DFT results

crystal & case & functional & remark & indium partial atomic charge (IAO scheme, ground state) [e] \\
\hline
a-Al$_{2}$O$_{3}$-coated a-In$_{3}$GaZn$_{2}$O$_{8}$ & In atom (bonded to 5 O at 2.20 to 2.46 Å and 1 Al at 2.89 Å; 1.8 Å from the defect's centre; 1.0 Å into the amorphous In3GaZn2O8 from the interface) at an O vacancy (charge 0; 0.6 Å into the amorphous In3GaZn2O8 from the interface) in a stack & HSE06 hybrid DFT & one small model of the interface & 0.81 \\
a-Al$_{2}$O$_{3}$-coated a-InGaZn$_{4}$O$_{7}$ & In atom (bonded to 6 O at 2.12 to 2.47 Å; bonded to the added O; 0.5 Å into the amorphous InGaZn4O7 from the interface) at interstitial O (charge -2; 0.3 Å into the amorphous Al2O3 from the interface) in a stack & HSE06 hybrid DFT & one small model of the interface; includes a wider rearrangement of the stack; atoms move off their sites & 1.25 \\